Computed values

| Compound | Space group | Method | Result |
|---|---|---|---|
| double perovskite Cs2AgInF6 | - | HSE06 hybrid DFT | calculated minimum direct band gap 4.14 eV; calculated fundamental gap including spin–orbit effects 4.09 eV |
| HfSi2O6 | C2/c, monoclinic | r2SCAN shifted to the HSE06 gap | refractive index n (λ → ∞) 1.69; optical permittivity ε_opt 2.84; refractive index at 589 nm 1.70; optical birefringence (λ → ∞) 0.043; optical birefringence at 589 nm 0.046; Abbe value 65 |
| CoNb4C2S4 | P2/m | r2SCAN meta-GGA | largest magnetic moment from the spin density integrated over an atomic sphere 1.75 μ_B |
| Pd4Zn5Al | C2/m, monoclinic | r2SCAN meta-GGA | wavelength at the reflectance minimum 410 nm; reflectance at the dip minimum 35 % |
| Dy2Zn17 | P6_3/mmc, hexagonal | r2SCAN meta-GGA | Dy 5d projected DOS at the Fermi level (states/eV per Dy atom) 0.74; Zn 3d projected DOS at the Fermi level (states/eV per Zn atom) 0.006 |
| P-copper tungsten sulfide | - | r2SCAN+rVV10 | avg. Bader vol. (Cu) 13.3 Å^3; avg. Bader vol. (W) 14.2 Å^3; avg. Bader vol. (S) 27.4 Å^3 |
| Pt9InAl2 | P4/mmm, tetragonal | r2SCAN meta-GGA | magnitude of C_Q(Al) 0.742 MHz; Al NQR frequency ν_NQR (highest line) 0.223 MHz |
| CeIrI | P-3m1, trigonal | r2SCAN+rVV10 | largest magnetic moment from the spin density integrated over an atomic sphere 0.99 μ_B |
| MgVRuIr | F-43m, cubic | r2SCAN meta-GGA | avg. Bader vol. (Mg) 4.5 Å^3; avg. Bader vol. (V) 9.2 Å^3; avg. Bader vol. (Ru) 18.9 Å^3; avg. Bader vol. (Ir) 22.6 Å^3 |
| RbZn2In2F7 | R32 | r2SCAN meta-GGA | average Bader charge of Rb 0.93 e; average Bader charge of Zn 1.45 e; average Bader charge of In 0.85 e; average Bader charge of F -0.79 e |
| Zr2TaAl | Pmmm, orthorhombic | r2SCAN meta-GGA | DOS(E_F) 0.76 per eV per atom |
| NpHICl | R3m | r2SCAN+rVV10 | net spin moment 0.0 μB/atom |
| CaMgPtGa | C2/m, monoclinic | r2SCAN meta-GGA | bulk modulus B_0 59 GPa |
| Mg5In2Sn4 | P2/m, monoclinic | r2SCAN meta-GGA | calculated fundamental gap including spin–orbit effects 0.00 eV |
| Y6NiAl2 | P-62m, hexagonal | r2SCAN meta-GGA | magnitude of C_Q(Al) 11.8 MHz; Al NQR frequency ν_NQR (highest line) 3.54 MHz |
| PrTbH2Cl4 | P-6m2, hexagonal | r2SCAN+rVV10 | E(VB) − E(VB−1) 0.36 eV |